Computed values

Formula & Symmetry & Case & Method & Remark & Result \\
\hline
gas-phase reaction Ru(EtCp)(dmpd) + HF → Ru(EtCp)F + Hdmpd & - & dmpd: 2,4-dimethylpentadienyl & CCSD(T)//PBE0-D3(BJ) & not checked against measurements; the saddle lies below the separated products; the barrier from the reactants' complex may be much higher & one-step activation enthalpy at 298 K relative to the separated reactants 90.1 kJ/mol \\
elementary step Ta(NH$_{2}$)Cl$_{2}$(ad) → TaCl$_{2}$(ad) + NH$_{2}$(ad) on ε-TaN(10$\bar{1}$1) terminated by N atoms & - & - & harmonic transition-state theory on r²SCAN+rVV10//rev-vdW-DF2 & the same calculation in rev-vdW-DF2 missed its lab check on barriers & log10 k$_{fwd}$ (s⁻¹) at 200 °C 5.4; log10 k$_{fwd}$ (s⁻¹) at 300 °C 6.8; log10 k$_{fwd}$ (s⁻¹) at 400 °C 7.8; lg(k$_{rev}$/s⁻¹) at 300 °C, site-normalised, unit coverages 3.8 \\
amorphous indium gallium zinc oxide with an atomic ratio of In:Ga:Zn = 5:1:3 & - & O atom (bonded to 2 In, 1 Ga and 1 Zn; 3.61 Å from the defect) at interstitial H (charge -1; as a hydroxyl; nearest metals Zn at 2.3 Å, Zn at 2.6 Å, Zn at 2.6 Å, In at 2.7 Å and Ga at 3.0 Å) & LAK on r²SCAN geometries & such values missed their lab check; a learned potential made the glass; it may ionize in a larger cell; metals trap two of the electrons, and in HSE06 such forms are almost never as stable as charge +1 & C_Q (e²qQ/h) of ¹⁷O 2.17 MHz \\
α-cristobalite SiO$_{2}$(101) with 4.9 × 10^14 cm⁻² single silanols, after adsorbing 2.5 × 10^14 cm⁻² HCl & - & 1.63 nm² surface cell & HSE06//r²SCAN+rVV10 & - & valence band edge of the slab, referenced to the vacuum level -8.32 eV; lowest empty electronic level of the slab, measured from vacuum -1.95 eV \\
Pca2_1 Hf$_{0.5}$Zr$_{0.5}$O$_{2}$ (100) slab in vacuum (6 cation layers) & - & +1.5% in-plane biaxial strain, no adsorbates, polar axis along [001], Hf and Zr on alternating planes & one-shot HSE06 on r²SCAN+rVV10 orbitals and geometries & not checked against measurements; it may have no barrier to the lower form; only metastable; the k-mesh can miss a band edge & bulk-referenced electron affinity (positive polarization face) 2.89 eV; depth of the bulk conduction band minimum below the vacuum level of the negative polar face 3.06 eV \\
the reaction Ti(CH3)Cl2* → TiCl2* + CH3* on Si-terminated C54-TiSi2(111) & - & - & r²SCAN+rVV10//rev-vdW-DF2 & this method puts whole depositions too far uphill; a pose that displaces a surface atom is lower & ΔE$_{r}$ (each adsorbed species calculated separately) -0.56 eV \\
pristine copper (100) substrate & - & C atom (in C2H6N; bonded to 3 H and N; one of 2 alike) of the adsorbed product of the step SiMe3(NMe2) → SiMe3* + NMe2*, adsorbed at a surface density of 0.99 × 10¹⁴ per cm² & RPBE ΔSCF on r²SCAN+rVV10 geometries & its lab check passed, but had no case like this; the product may have lower forms & C 1s BE (vs. E$_{F}$, one-point calibration to experiment) 285.00 eV \\
hydroxylated α-Al2O3(0001), with 15.3 bridging OH per nm² & - & reaction O-H* + O-Si(SiCl3)Cl2* → (O)2Si(SiCl3)Cl* + HCl (later ligand exchange; following O-H* + Si2Cl6 → O-Si(SiCl3)Cl2* + HCl; the grafted Si is bonded to one O and two OH of the surface; SiCl3 = trichlorosilyl), 1.37 nm² cell & r²SCAN+rVV10 & other bonds change too & ΔZPE of reaction (to separated products) -0.12 eV \\
Nb & Im-3m & free-standing 0.83 nm diameter [110] nanowire, 14 atoms per repeat & PBEsol on rescaled r²SCAN geometries & not checked against measurements & excess energy with respect to bulk at 0 K 1.397 eV atom⁻¹; excess energy normalized by the nominal surface area at 0 K 2.60 J/m2 \\
formation of atomic Cu and CH$_{3}$Cl from CuCl and CH$_{3}$ by gas-phase abstraction & - & - & transition-state theory with Eckart tunneling on CCSD(T)//ωB97X-D3(BJ) & not checked against measurements; a large T1 diagnostic; the pair may be trapped as a complex; its basis overbinds saddles with such heavy atoms, so the barrier is probably too low & decadic logarithm of the reaction rate constant in cm³ per molecule per second at 100 °C in the high-pressure limit -21.0; decadic logarithm of the reaction rate constant in cm³ per molecule per second at 200 °C in the high-pressure limit -19.3; decadic logarithm of the reaction rate constant in cm³ per molecule per second at 300 °C in the high-pressure limit -18.1; decadic logarithm of the reaction rate constant in cm³ per molecule per second at 400 °C in the high-pressure limit -17.3 \\
amorphous InGaZnO$_{4}$ generated with a cooling rate of 3 K/ps & - & Ga atom (neighbours O at 1.82, 1.82 and 1.85 Å; nearest metal Ga at 2.90 Å; 2.4 Å from the defect) at an O vacancy holding one H (charge 0; as H on metal; the missing O was bonded to 1 In, 1 Ga and 1 Zn; nearest metals Zn at 1.7 Å, In at 2.0 Å, Ga at 2.4 Å, Ga at 3.4 Å and Ga at 3.6 Å) & LAK on r²SCAN geometries & a learned potential made the glass; this form is never the stable one in HSE06 & integrated s spin density within the atom's PAW sphere 0.039 electrons; p-projected spin density integrated over the atomic PAW sphere 0.063 electrons; d-projected spin population within the atomic PAW sphere 0.018 electrons \\
bare NiSi (010) substrate (Pnma axes, b < a, c) & - & C atom (in C8H13Pt; bonded to 3 C and Pt) of reacted Pt(MeCp)Me3 (split into C8H13Pt (on Si) and CH3 (on Si)), adsorbed at a surface density of 0.89 × 10¹⁴ per cm² & RPBE ΔSCF on r²SCAN+rVV10 geometries & its lab check passed, but had no case like this; the thin slab distorts; the surface is metastable, as it has a lower form; other products may be lower; a charge-transfer final state, so the main line may lie higher & C 1s BE (vs. E$_{F}$, one-point calibration to experiment) 285.07 eV \\
anatase TiO$_{2}$ supercell of 8 formula units with 1 Al substituting for Ti and 1 F for O & - & lowest-energy ordering found, mechanically free, monoclinic Cm, ideal anatase axes chosen so that a ≤ b & r²SCAN+rVV10 & not checked against measurements; includes local shifts around the defects & avg. Ti polar shift ∥ a 0.019 Å; mean polar off-centring of titanium along the b axis 0.000 Å; average Ti polar off-centering along c 0.049 Å; ionic polarization calculated from formal charges 7.6 μC/cm2 \\
Si-substituted Pca2₁ Hf$_{0.5}$Zr$_{0.5}$O$_{2}$, 6.25% of cation sites & - & single-domain (001) epitaxial film at -3% in-plane biaxial strain, single Hf$_{15}$Zr$_{15}$Si$_{2}$O$_{64}$ SQS, 1 ∥ long axis, 3 ∥ polarization defined relative to the fluorite phase & LDA & not checked against measurements; functionals disagree widely & e33 piezoelectric coefficient -0.37 C m⁻² \\
CHC(ads) → CH(ads) + C(ads) on Mo(111) & - & - & rev-vdW-DF2 & not checked against measurements & ΔE$_{r}$ (each adsorbed species calculated separately) 0.45 eV \\
the gas-phase dissociative ionization e⁻ + SeOCl2 → SeOCl + Cl⁺ + 2 e⁻ & - & - & PBE0-D3(BJ)//ωB97X-D3(BJ) & not checked against measurements & thermodynamic threshold energy at 0 K 15.19 eV \\
the gas-phase reaction Si(GeH3)(OMe)3 → Si(OMe)3 + GeH3 & - & - & a collision-limit estimate on CCSD(T)//PBE0-D3(BJ) & not checked against measurements & log10(k∞,max/s⁻¹) at 200 °C -17.8; log10(k∞,max/s⁻¹) at 300 °C -11.5; log10(k∞,max/s⁻¹) at 400 °C -7.1 \\
C diffusion along the (10-12)[1-210] symmetric tilt grain boundary in hcp Ru & - & - & r2SCAN & this method missed its lab check & energy penalty for substitutional occupancy by C relative to its most stable state there 1.47 eV; energy of interstitial C above the most favourable C configuration there 0.00 eV \\
La$_{2}$Rh$_{3}$Si$_{5}$ & Ibam & structure optimized with r2SCAN, axes chosen so that b > a > c & HSE06 + Boltzmann transport with a constant mean free path & the same calculation in r2SCAN missed its lab check & ordinary Hall coefficient for B ∥ a and ω$_{cτ}$ ≪ 1 at 295 K (R$_{H}$ < 0 for electrons) -2.37 ×10⁻¹⁰ m³/C; ordinary low-field Hall coefficient R$_{H}$ for B ∥ b at 295 K (negative for electrons) -5.62 ×10⁻¹⁰ m³/C; low-field ordinary Hall coeff. (295 K, B ∥ c, n-type negative) -4.36 ×10⁻¹⁰ m³/C; directional mean of the ordinary Hall coefficient for ω$_{cτ}$ ≪ 1 at 295 K (R$_{H}$ < 0 for electrons) -4.12 ×10⁻¹⁰ m³/C \\
4H-SiC & - & (Si$_{C}$ + Ti$_{Si}$) complex, 4H polytype, -1 charge state, Cs symmetry close to C_3v & PBEsol at r²SCAN's lattice & - & ⟨d(Si–Si)⟩ over 3 Si neighbors of the defect Si 2.186 Å \\
amorphous In-Ga-Zn oxide (In:Ga:Zn = 4:2:3) & - & In atom (bonded to 6 O at 2.08 to 2.24 Å), defect-free, quenched sample 5 & HSE06 on r²SCAN geometries & such values missed their lab check, which had only other elements; a learned potential made the glass & ¹¹⁵In quadrupolar coupling constant C_Q -243 MHz \\
V_O filled by two H in amorphous In-Ga-Zn-O, In:Ga:Zn = 1:1:2 & - & 8 potential electron traps sampled, Fermi level at the conduction band bottom & HSE06 (relaxed in HSE06) & a learned potential made the glass; not checked against measurements & share of sites most stable in charge state +2 88 %; share of sites most stable in charge state 0 12 % \\
HfO$_{2}$/Si(001) & - & mean line of the regular O atoms inside the amorphous HfO2 in a stack & PBEsol ΔSCF on HSE06 geometries & one small model of the interface & O 1s peak position in binding energy (zero at the Si VBM, one-point experimental calibration) 530.58 eV \\
gas-phase dissociative ionization e⁻ + CH2(SiMe3)2 → (CH3)2SiCH2Si(CH3)3 + CH3⁺ + 2 e⁻ & - & parent molecule: bis(trimethylsilyl)methane & PBE0-D3(BJ)//ωB97X-D3(BJ) & not checked against measurements & thermodynamic threshold energy at 0 K 13.75 eV \\
amorphous In2O3 & - & In atom (bonded to 6 O at 2.10 to 2.34 Å), defect-free, quenched sample 3 & LAK on r²SCAN geometries & such values missed their lab check, which had only other elements; a learned potential made the glass & ¹¹⁵In quadrupolar coupling constant C_Q 151 MHz \\
the aqueous conversion of [RuO3(OH)(H2O)]⁻ (trigonal bipyramidal, triplet) to [RuO2(OH)3]⁻ (trigonal bipyramidal, singlet) & - & balanced by liquid water & PBE0-D3(BJ)/SMD//B3LYP-D4 with no outer waters & not checked against measurements & standard Gibbs free energy change at 25 °C 17.3 kJ/mol \\
Ti$_{2}$AlC & P6$_{3}$/mmc & glide on (0001) with slip vector 1/3[11$\bar{2}$0], interlayer distance across the slip plane: 2.28 Å & r2SCAN & - & modulus of the Burgers vector for this slip 3.055 Å \\
the aqueous cleavage of the Si-O bond of C6H18O3Si3 (SMILES C[Si]1(C)O[Si](C)(C)[O:2][Si:1](C)(C)O1, between its mapped atoms) by water & - & 3 further explicit waters, in pure water, direct path with no adduct & PBE0-D3(BJ)/SMD//B3LYP-D4 & this method missed its lab check; the change with temperature is unreliable & lg(k/s⁻¹) per bond from Eyring theory in pure H2O at 80 °C -9.5; lg(k/s⁻¹) per bond from Eyring theory in pure H2O at 160 °C -7.2 \\
gas-phase dissociation CH2FCHF⁻ (in loosely held pieces) → CH2FCH⁻ (as loosely held pieces) + F & - & parent molecule: 1,2-difluoroethyl radical & ωB97M-V//ωB97X-D3(BJ) & not checked against measurements & ΔE$_{diss}$(0 K) 5.34 eV \\
zinc-blende GaP & - & Sn$_{P}$ center, charge state -1, free-carrier scattering neglected, defect concentration 1 × 10²⁰ cm⁻³ & HSE06 (partly with r²SCAN force constants) + T-matrix and Boltzmann transport & the same calculation in r2SCAN missed its lab check on dopants that give free carriers & LTC at room temperature with the defect modelled solely by its mass difference ΔM 49.3 W m⁻¹ K⁻¹ \\
bare amorphous HfO$_{2}$ surface & - & etch step *Hf + *OH + HF(g) → *Hf-F + H2O(g) (HF turning OH into H2O; once the site has reacted with 1 HF), 1.19 nm² surface cell & transition-state theory on rev-vdW-DF2//r²SCAN+rVV10 & not checked against measurements; one patch of a glass that a learned potential made; the products lie above the transition state & common logarithm of the reaction frequency per free site in s⁻¹ at 600 °C, gas supplied at 1 Torr 4.4; log10 k$_{ads}$→TS (s⁻¹) at 25 °C, adsorbed state as reactant 10.7; log10 k$_{ads}$→TS (s⁻¹) at 250 °C, adsorbed state as reactant 11.5; log10 k$_{ads}$→TS (s⁻¹) at 600 °C, adsorbed state as reactant 11.8 \\
dissociation of adsorbed CH$_{3}$CHCH into adsorbed CH$_{3}$CHC and H on Co(0001) & - & - & rev-vdW-DF2 & not checked against measurements & ΔE$_{r}$ (each adsorbed species calculated separately) -0.31 eV \\